Calculated properties

According to GGA-PBEsol, Cu(Al)× (8-fold site) in Co₃CuAl₄ [P4/mmm] (32-site supercell) has a mean density of states in a window of roughly ±0.4 eV centred on E_F of 0.449 states/eV per atom.
According to HSE, a (11-20)-oriented surface of Pb₃Sn₂STe₄ [R3m] (slab thickness = 8.9 Å) has a calculated electronic band gap of 1.4 eV.
At the HSE level, LaO2 [P-1] shows a mean density of states in a window of roughly ±0.2 eV centred on E_F of 0.350 states/eV per atom.
At the r²SCAN level, Ti2MoC2Si [P-6m2] shows a mean density of states in a window of roughly ±0.4 eV centred on E_F of 0.402 states/eV per atom.